DFT results

According to HSE06, a neutral Rh vacancy in LaRh2B2N (I4/mmm) (30-atom cell, from the pure elements) (remark: doubtful: it includes the strain energy of another functional's geometry) has an energy of formation of 3.56 eV.
At the r2SCAN level, a neutral vacancy on the Se sublattice (site 2 of 3) in monoclinic ordered ZnS$_{0.25}$Se$_{0.75}$ (Cm) (supercell size: 32 atoms, reference: pure elements) shows an energy of formation of 3.77 eV.
At the PET-OMAD-S (machine-learned potential) level, a neutral Zr interstitial in monoclinic ZrTaSn$_{2}$Se$_{8}$ (P2/m) (supercell size: 36 atoms, reference: pure elements) (remark: doubtful: it includes the strain energy of another functional's geometry) shows an energy of formation of -2.94 eV.
At the HSE06 level, a neutral Ge-on-Pt antisite in Ca2PtGe2 (C2/m) (30-atom cell, from the pure elements) (remark: doubtful: it includes the strain energy of another functional's geometry) shows an energy of formation of 1.74 eV.
At the r2SCAN level, a neutral Ti interstitial in monoclinic ordered Hf$_{0.25}$Ti$_{0.75}$O$_{2}$ (Cm) (supercell size: 36 atoms, reference: pure elements) shows an energy of formation of -0.15 eV.
According to HSE06+D3(BJ), neutral interstitial Li in monoclinic Hg$_{2}$TeBr$_{3}$ (P2$_{1}$/c) (supercell size: 24 atoms, reference: pure elements) (remark: doubtful: it includes the strain energy of another functional's geometry) has an energy of formation of -1.64 eV.
According to SevenNet-0 (machine-learned potential), a neutral O interstitial in MgYPd5P2 (P4/mmm) (36-atom cell, from the pure elements) has an energy of formation of -0.48 eV.
According to r2SCAN+SOC, a neutral vacancy on the Al sublattice (site 1 of 2) in orthorhombic Sc$_{4}$AgAl$_{3}$ (Pmmm) (supercell size: 32 atoms, reference: pure elements) (remark: doubtful: it includes the strain energy of another functional's geometry) has an energy of formation of 1.66 eV.
At the PBEsol level, a neutral vacancy on the O sublattice (site 3 of 4) in monoclinic ordered Mg$_{0.125}$Zn$_{0.875}$O (C2) (supercell size: 32 atoms, reference: pure elements) shows an energy of formation of 4.19 eV.
According to r2SCAN, a neutral Al interstitial in tetragonal zinc aluminum selenide (P$\bar{4}$2m) (supercell size: 56 atoms, reference: pure elements) (remark: doubtful) has an energy of formation of 3.49 eV.
At the PET-OMat-S (machine-learned potential) level, a neutral vacancy on the Zr sublattice (site 2 of 2) in orthorhombic Hf$_{4}$Zr$_{2}$C$_{3}$N$_{3}$ (Pmm2) (supercell size: 24 atoms, reference: pure elements) shows an energy of formation of 4.44 eV.
According to r2SCAN, a neutral Al-on-In antisite (site 4 of 5) in trigonal In$_{5}$AlN$_{6}$ (P3m1) (supercell size: 36 atoms, reference: pure elements) has an energy of formation of -2.90 eV.
At the AM05 level, a neutral Zn vacancy in ZrTiZn4 (F-43m) (24-atom cell, from the pure elements) (remark: doubtful: it includes the strain energy of another functional's geometry) shows an energy of formation of 2.31 eV.
According to HSE06, neutral interstitial H in tetragonal Ca$_{2}$AgIn$_{5}$ (I4/mmm) (supercell size: 32 atoms, reference: pure elements) (remark: doubtful: it includes the strain energy of another functional's geometry) has an energy of formation of 0.23 eV.
According to LDA, a neutral vacancy on the Ga sublattice (site 5 of 5) in orthorhombic InGa$_{5}$As$_{3}$Sb$_{3}$ (Pmm2) (supercell size: 24 atoms, reference: pure elements) (remark: doubtful: it includes the strain energy of another functional's geometry) has an energy of formation of 3.27 eV.
At the PET-OMAD-S (machine-learned potential) level, a neutral S-on-Se antisite (site 1 of 5) in monoclinic Ta$_{2}$W$_{3}$S$_{5}$Se$_{5}$ (Cm) (supercell size: 30 atoms, reference: pure elements) (remark: doubtful: it includes the strain energy of another functional's geometry) shows an energy of formation of -0.44 eV.
At the HSE06 level, a neutral vacancy on the Ge sublattice (site 2 of 2) in tetragonal MgRh$_{4}$Ge$_{6}$ (I$\bar{4}$2m) (supercell size: 33 atoms, reference: pure elements) (remark: doubtful: it includes the strain energy of another functional's geometry) shows an energy of formation of 2.44 eV.
According to BEEF-vdW, a neutral Th-on-K antisite (4-fold site) in K4ThO4 (C2/m) (27-atom cell, from the pure elements) (remark: doubtful: it includes the strain energy of another functional's geometry) has an energy of formation of -2.87 eV.
At the r2SCAN level, a neutral vacancy on the Al sublattice in orthorhombic La$_{2}$Ru$_{2}$Al (Immm) (supercell size: 35 atoms, reference: pure elements) shows an energy of formation of 2.61 eV.
At the MACE-MPA-0 (machine-learned potential) level, a neutral vacancy on the Sb sublattice (3-fold site) in a sheet of Sb$_{2}$AsS$_{2}$ (supercell size: 30 atoms, reference: pure elements) shows an energy of formation of 1.28 eV.
According to vdW-DF2, a neutral vacancy on the Nb sublattice in monoclinic KAl$_{2}$NbO$_{6}$ (C2/c) (supercell size: 40 atoms, reference: pure elements) (remark: doubtful: it includes the strain energy of another functional's geometry) has an energy of formation of 14.93 eV.
At the PBEsol level, neutral interstitial H in cubic AuZn (P2$_{1}$3) (zinc-rich, 32 atoms/cell) shows an energy of formation of 0.73 eV.
At the r2SCAN+SOC level, a neutral P-on-In antisite (site 3 of 5) in monoclinic In$_{5}$AlP$_{3}$Sb$_{3}$ (Cm) (supercell size: 36 atoms, reference: pure elements) (remark: doubtful: it includes the strain energy of another functional's geometry) shows an energy of formation of 2.25 eV.
At the r2SCAN level, a neutral Al vacancy (site 4 of 7) in Ti4NbAl11 (P4mm) (64-atom cell, from the pure elements) shows an energy of formation of 2.54 eV.